First-principles data

[HSE06 hybrid DFT] MgZn₃Ge₂O₈ in Cm, #8 (remark: doubtful: it includes the strain energy of another functional's geometry): excess enthalpy over a mechanical mixture of Cmc21 Mg₂GeO₄ and Cmc21 Zn₂GeO₄ = 0.117 meV atom⁻¹